Calculated properties

| Compound | Space group | System | Theory | Remark | Result | experiment |
|---|---|---|---|---|---|---|
| IrCoNi4Al6 | I4mm | - | OFR2 | - | enthalpy of formation -0.69 eV per atom | - |
| BaMg₂Si₂O₇ | #15 | under biaxial strain of +3% in the (001) plane | PBEsol | - | computed bandgap energy 4.39 eV | - |
| Ca₂AlGaSn₂H₂ | #156 | - | HSE06 | - | computed bandgap energy 0.77 eV | - |
| CeMnNiGe₂ | #119 | - | MS-PBEl | doubtful | cell volume per atom 17.3 Å^3/atom | - |
| SrTiN₂O₈ | #15 | under biaxial strain of -3.6% in the (100) plane | CHGNet 0.3.0+D3(BJ) (machine-learned potential) | - | strain energy 14.56 meV atom⁻¹; half-trace of the in-plane stress tensor (compression negative) -5.949 GPa | - |
| InS | #58 | uniaxial strain ε = +1.5% along [001] | PBEsol | doubtful: it relaxed to a cell whose proportions differ from the given one's by over 8% | direction-averaged hole mass mh (harmonic mean) 0.304 m_0; strain energy 0.914 meV atom⁻¹; σ_uniaxial (tensile > 0) 0.923 GPa | - |
| Mo₆AgSe₈ Chevrel phase | - | - | r2SCAN | - | computed bandgap energy 0.00 eV | band gap = 0 eV (Chevrel phase, a metal, no gap) |
| LuAlTa2O8 | P2 | - | PBEsol | - | unit cell dimension a 4.745 angstrom; unit-cell parameter b 5.637 angstrom; unit-cell parameter c 5.059 angstrom; density 8.492 g cm⁻³; mean nearest-neighbour distance 1.937 angstrom; angle β between the conventional lattice vectors a and c 90.95 deg | - |